Calculated properties

Q: What does r2SCAN+U give for Sr4MnO5 (space group P21/m)?
A: The magnetic moment is 0.00 μ_B/atom.

Q: What does r2SCAN give for SrSbI (space group P4/nmm)?
A: The atomic volume is 34.5 Å³ per atom.

Task: estimate the r2SCAN result for LiB4F13 (space group P1).
Answer: formation energy per atom -3.04 eV per atom

Task: estimate the r2SCAN result for PaUTi (space group #187).
Answer: formation energy per atom -0.02 eV per atom